DFT results

Calculations on the (010) surface plane of gallium aluminum nitride Ga$_{2}$Al$_{3}$N$_{5}$ (C2/m, no. 12) (8.2-Å-thick slab) with PET-OMat-S (machine-learned potential) yield a specific surface energy of 1.05 J m⁻².